At the DFT-r2SCAN level, a hydrogen interstitial defect in chalcopyrite copper aluminum ditelluride shows a binding energy of an extra hydrogen atom to the host lattice of -1.25 eV, a ΔV on adding one H atom of -2.3 Å3 and a change in the cell's net magnetic moment due to a single hydrogen interstitial of 0.00 μB.

According to DFT-r2SCAN, a hydrogen interstitial defect in lanthanum dialuminide (LaAl2) (P6/mmm) has a binding energy of an extra hydrogen atom to the host lattice of 0.60 eV, a ΔV on adding one H atom of -2.5 Å3 and a change in the cell's net magnetic moment due to a single hydrogen interstitial of 0.00 μB.

According to DFT-r2SCAN, a hydrogen interstitial defect in Rh3Sc2Si5 (C2/c) has a binding energy of an extra hydrogen atom to the host lattice of -0.60 eV, a ΔV on adding one H atom of 2.9 Å3 and a change in the cell's net magnetic moment due to a single hydrogen interstitial of 0.00 μB.

At the DFT-r2SCAN level, a hydrogen interstitial defect in B2DyNi2 (C2/c) (remark: 4f moments left out) shows a binding energy of an extra hydrogen atom to the host lattice of -0.20 eV, a ΔV on adding one H atom of 2.0 Å3 and a change in the cell's net magnetic moment due to a single hydrogen interstitial of 0.00 μB.

According to DFT-r2SCAN, a hydrogen interstitial defect in CrSi4V (P6422) has a binding energy of an extra hydrogen atom to the host lattice of -1.12 eV, a ΔV on adding one H atom of 2.4 Å3 and a change in the cell's net magnetic moment due to a single hydrogen interstitial of -1.01 μB.

According to DFT-r2SCAN, a hydrogen interstitial defect in Al4CoNd (Pmma) (remark: 4f moments left out) has a binding energy of an extra hydrogen atom to the host lattice of -0.29 eV, a ΔV on adding one H atom of 2.2 Å3 and a change in the cell's net magnetic moment due to a single hydrogen interstitial of 0.00 μB.

At the DFT-r2SCAN level, a hydrogen interstitial defect in AuBe5-type Ni5U shows a binding energy of an extra hydrogen atom to the host lattice of 0.06 eV, a ΔV on adding one H atom of 2.8 Å3 and a change in the cell's net magnetic moment due to a single hydrogen interstitial of -0.13 μB.